Computed values

- HCOO(ads) on Ru(0001) (1.9 CH3C5H4/nm² preadsorbed), supercell area of 1.59 nm²: optB88-vdW//rev-vdW-DF2 (remark: the same calculation in rev-vdW-DF2 missed its lab check on clean surfaces; the clean surface's cell may differ in width) change in adsorption energy from the clean surface (positive if weaker) -0.27 eV
- CH3CH2I adsorbed on Mo(110) precovered with 1.1 PhMe per nm², 1.75 nm² cell: optB88-vdW//rev-vdW-DF2 (remark: the same calculation in rev-vdW-DF2 missed its lab check on clean surfaces; the clean surface's cell may differ in width) change in adsorption energy from the clean surface (positive if weaker) 0.08 eV
- CH3O adsorbed on Ir(211) precovered with 1.6 (MeCp) per nm², 1.82 nm² cell: RPBE//rev-vdW-DF2 (remark: the same calculation in rev-vdW-DF2 missed its lab check on clean surfaces; the clean surface's cell may differ in width) change in adsorption energy from the clean surface (positive if weaker) 0.20 eV